1. tetragonal Zr2Cu, (001) facet, 5.5 Å film: r2SCAN density of states within about 0.2 eV of the Fermi level 1.904 states/eV per atom
2. delta′-Ti2N (space group I41/amd), (001) facet, 6.6 Å film: LDA density of states within about 0.2 eV of the Fermi level 0.684 states/eV per atom